First-principles data

According to r2SCAN+rVV10, cubic BiCa₃P(210) surface [Pm-3m] (remark: perhaps lowered by a distortion) has a surface energy of 0.69 J/m^2. According to DFT (r2SCAN), monoclinic Al₅Mn(100) surface [C2/m] has a surface energy of 0.96 J/m^2.